* Pd2AuIn3 in P-3m1: PBEsol lowest optical phonon at the zone centre (negative if imaginary) 50.21 cm⁻¹
* SnGe7Pb4 in P3m1, No. 156: BLYP formation energy 0.18 eV per atom
* Nb2Cu in P4/nmm, on the lattice of Nb2Au: r²SCAN resistivity times mean free path, ρλ (along c) 16.47 10⁻¹⁶ Ω m²
* SnCoGe in F-43m, No. 216: r²SCAN density of states within about 0.2 eV of the Fermi level 0.494 states/eV per atom, shear modulus (Hill average) 35.61 GPa, Young's modulus (Hill average) 97.16 GPa, elastic constant C11 180.9 GPa, elastic constant C12 88.49 GPa, elastic constant C44 29.90 GPa
* Rh2Pd3 in I4/mmm, No. 139: r²SCAN (remark: doubtful: the cells may be in different spin or electronic states, so their differences needn't come from the stated change) density of states within about 0.2 eV of the Fermi level 1.757 states/eV per atom
* LiIrBi2O6 in R3, -1.2% biaxial strain in the (11-20) plane: LAK theoretical band gap 0.00 eV
* Al3GaP2Sb2 in Pm, No. 6: HSE06 formation energy -0.42 eV per atom
* TiPt6Pd in P4/mmm, No. 123: r²SCAN lowest optical phonon at the zone centre (negative if imaginary) 86.20 cm⁻¹
* VPtGe in P2_1/m, No. 11, +3% biaxial strain parallel to (100): r²SCAN+SOC density of states within about 0.2 eV of the Fermi level 0.555 states/eV per atom
* ZrRh2Li in P4/mmm, No. 123: PET-OMat-S (machine-learned potential) volume 15.3 Å³ per atom
* MgZnO2 in Pmmn, No. 59, P = 4 GPa: PBEsol lowest optical phonon at the zone centre (negative if imaginary) 136.6 cm⁻¹, mean lattice thermal conductivity at 300 K 14.59 W/(m K), mean lattice thermal conductivity at 300 K with a single isotope of each element 14.85 W/(m K)
* MgGeN2 in R3m, +2% biaxial strain in the (10-10) plane: PET-OMat-S (machine-learned potential) volume 12.7 Å³ per atom
* MgCd3Zn2Se6 in P1, No. 1: r²SCAN+rVV10 electron effective mass 0.13 electron masses
* V2CrS6 in P-31m: PBEsol+DMFT largest lasting moment of a d shell in the paramagnet 2.444 μB, largest instantaneous moment of a d shell 2.882 μB
* HfZrSn2As2 in P4mm, No. 99: HSE12s volume 21.4 Å³ per atom
* Hf3TaIn8 in I4/mmm, No. 139: r²SCAN+SOC formation energy -0.13 eV per atom
* zinc sulphide in P6_3mc, No. 186: TM theoretical smallest direct gap 2.191 eV; vs experiment: ZnS (zincblende, F-43m): band gap = 3.54 eV (300 K, direct)
* ZrTeHBr in R3m, No. 160: r²SCAN+D3(BJ)-ATM+SOC volume 21.3 Å³ per atom
* CsRbLi2Br3Cl in Amm2, No. 38: rSCAN theoretical band gap 5.07 eV
* W3MoS2Se6 in P3m1, No. 156, +0.75% biaxial strain parallel to (0001): PET-OMat-S+D3(BJ) (machine-learned potential) (remark: without LO-TO splitting) highest zone-center phonon 414 cm⁻¹
* CaMgSeS in Amm2, No. 38, under uniaxial strain of -1.2% in the [010] direction: HSE06 (remark: without LO-TO splitting) highest zone-center phonon 357 cm⁻¹
* TaVGa2 in Amm2, No. 38: r²SCAN longest distance from V to its first shell of neighbours 3.321 Å
* Cs2Al2P2S in C2/m, No. 12, +2% biaxial (001) strain at constant perpendicular cell length: PBEsol energy relative to the unstrained cell 5.693 meV/atom, mean in-plane stress, positive in tension 1.603 GPa
* molybdenum diarsenide in C2/m, No. 12: WC theoretical band gap 0.00 eV; vs experiment: band gap = 0 eV (a metal, no gap)